First-principles data

r2SCAN run on intermetallic IrAl (No. 221), free-standing [111] NW (diameter 1.33 nm), 54 atoms per unit cell, composition Al₂₇Ir₂₇, T = 300 K, transport along the wire axis, projected onto atomic spheres (remark: magnetic here, unlike the bulk, perhaps spuriously; functionals differ widely on its moments; its moments gain little, and may vanish with more k-points; the k-mesh may miscount a channel) finished: share of the ballistic conductance (on the undercoordinated atoms) = 72.0 %
r2SCAN run on Al3Sc (Pm-3m), free-standing 1.31 nm diameter [111] nanowire, 56 atoms per repeat, as Al42Sc14, 300 K, current along the wire, by projection on atomic spheres finished: share of the ballistic conductance (on the undercoordinated atoms) = 76.0 %
PBEsol run on cobalt (No. 194), free-standing [2-1-10] NW (diameter 1.27 nm), longitudinal transport at 300 K, 30 atoms per period, from projections onto atom-centered spheres (remark: a lower magnetic state may have been missed; the k-mesh may miscount a channel) finished: share of the ballistic conductance (on the undercoordinated atoms) = 57.0 %
r2SCAN run on CoSi2 (Fm-3m), free-standing 1.77 nm thick (100) film, 13 atomic layers, both faces Si-terminated, 300 K, current along [011], by projection on atomic spheres finished: share of the ballistic conductance (layer 7 from the top, Si) = 2.9 %
r2SCAN run on MoSi2 (I4/mmm), free-standing 1.13 nm thick (110) film, 5 atomic layers, 300 K, current along [1-1-1], by projection on atomic spheres finished: share of the ballistic conductance (layer 1 from the top, Mo/Si) = 43.1 %, share of the ballistic conductance (layer 2 from the top, Mo/Si) = 4.6 %, share of the ballistic conductance (layer 3 from the top, Mo/Si) = 4.6 %
r2SCAN run on iridium (No. 225), self-supporting film (orientation (100), thickness 1.16 nm), slab of 6 atomic layers, ordered O adlayer (6.7 atoms/nm²) on the top surface, 300 K, transport along [011], projected onto atomic spheres finished: share of the ballistic conductance (layer 6 from the top) = 19.3 %
r2SCAN run on ruthenium aluminide (No. 221), self-supporting film (orientation (100), thickness 1.04 nm), thickness 7 atomic layers, two Al-terminated surfaces, plus an ordered top-side O adlayer, areal density 5.6 at./nm², T = 300 K, I ∥ [010], resolved by atomic-sphere weights finished: share of the ballistic conductance (on the adsorbed O) = 1.5 %, share of the ballistic conductance (layer 1 from the top, Al) = 1.3 %, share of the ballistic conductance (layer 2 from the top, Ru) = 35.0 %, share of the ballistic conductance (layer 3 from the top, Al) = 1.3 %, share of the ballistic conductance (layer 4 from the top, Ru) = 43.4 %, share of the ballistic conductance (layer 5 from the top, Al) = 0.9 %
r2SCAN run on nickel disilicide (No. 225), self-supporting film (orientation (111), thickness 0.62 nm), 6 atomic planes, both surfaces ending in Si 0.78 Å above the adjacent Ni plane as cut, ordered N overlayer adsorbed on the upper surface at 8 atoms nm⁻², current in the [10-1] direction at 300 K, from atomic-sphere projections (remark: the adsorbed layer is unstable against desorbing as molecules) finished: share of the ballistic conductance (on the adsorbed N) = 23.7 %, share of the ballistic conductance (layer 1 from the top, Si) = 7.9 %, share of the ballistic conductance (layer 2 from the top, Ni) = 30.7 %, share of the ballistic conductance (layer 3 from the top, Si) = 6.6 %, share of the ballistic conductance (layer 4 from the top, Si) = 4.7 %, share of the ballistic conductance (layer 5 from the top, Ni) = 20.5 %
r2SCAN run on Ta (Im-3m), free-standing 1.87 nm thick (110) film, 8 atomic layers, 300 K, current along [1-1-1], by projection on atomic spheres finished: share of the ballistic conductance (layer 1 from the top) = 13.4 %, share of the ballistic conductance (layer 2 from the top) = 10.4 %, share of the ballistic conductance (layer 3 from the top) = 12.9 %, share of the ballistic conductance (layer 4 from the top) = 13.3 %
r2SCAN run on iridium monosilicide (No. 62), free-standing [100] NW (diameter 0.95 nm), 28 atoms per unit cell, composition Ir₁₄Si₁₄, T = 300 K, transport along the wire axis, projected onto atomic spheres finished: share of the ballistic conductance (on the undercoordinated atoms) = 89.0 %
r2SCAN run on nickel monoaluminide (No. 221), free-standing [100] NW (diameter 1.71 nm), 56 atoms per unit cell, composition Al₂₈Ni₂₈, T = 300 K, transport along the wire axis, projected onto atomic spheres finished: share of the ballistic conductance (on the undercoordinated atoms) = 54.0 %
r2SCAN run on molybdenum phosphide (No. 187), self-supporting film (orientation (10-10), thickness 1.12 nm), [0001] transport at 300 K, asymmetrically terminated film of 8 atomic planes, P-terminated top side decorated with ordered Cl adatoms at an areal density of 9.7 nm⁻², using atomic-sphere projection weights (remark: the adsorbed atoms are so close that they probably repel and overlap) finished: share of the ballistic conductance (on the adsorbed Cl) = 1.4 %, share of the ballistic conductance (layer 1 from the top, P) = 1.5 %, share of the ballistic conductance (layer 2 from the top, Mo) = 32.4 %, share of the ballistic conductance (layer 3 from the top, P) = 2.1 %, share of the ballistic conductance (layer 4 from the top, Mo) = 18.5 %, share of the ballistic conductance (layer 5 from the top, P) = 1.1 %
r2SCAN run on TaAs (I41md), free-standing 1.76 nm thick (001) film, 12 atomic layers, unlike faces with the top one Ta-terminated, 300 K, current along the less conductive in-plane <100> axis, by projection on atomic spheres (remark: magnetic here, unlike the bulk, perhaps spuriously) finished: share of the ballistic conductance (layer 1 from the top, Ta) = 23.9 %, share of the ballistic conductance (layer 2 from the top, As) = 2.5 %, share of the ballistic conductance (layer 3 from the top, Ta) = 14.9 %, share of the ballistic conductance (layer 4 from the top, As) = 1.9 %, share of the ballistic conductance (layer 5 from the top, Ta) = 11.1 %, share of the ballistic conductance (layer 6 from the top, As) = 2.1 %
r2SCAN run on dimolybdenum nitride (No. 141), self-supporting film (orientation (101), thickness 0.37 nm), N = 6 atomic layers, both surfaces ending in Mo, truncated 0.94 Å above the next Mo/N plane, T = 300 K, J ∥ [010], atomic-sphere-projected weights (remark: magnetic here, unlike the bulk, perhaps spuriously) finished: share of the ballistic conductance (layer 1 from the top, Mo) = 23.9 %, share of the ballistic conductance (layer 2 from the top, Mo) = 22.8 %, share of the ballistic conductance (layer 3 from the top, N) = 3.3 %
r2SCAN run on tungsten disilicide (No. 139), free-standing [100] NW (diameter 1.65 nm), 51 atoms per unit cell, composition W₁₇Si₃₄, T = 300 K, transport along the wire axis, projected onto atomic spheres (remark: magnetic here, unlike the bulk, perhaps spuriously; functionals differ widely on its moments; the k-mesh may miscount a channel) finished: share of the ballistic conductance (on the undercoordinated atoms) = 70.0 %
r2SCAN run on gold (No. 225), self-supporting film (orientation (100), thickness 0.62 nm), thickness 3 ML, temperature 300 K, current direction [011], resolved by atomic-sphere weights finished: share of the ballistic conductance (layer 1 from the top) = 33.2 %, share of the ballistic conductance (layer 2 from the top) = 33.5 %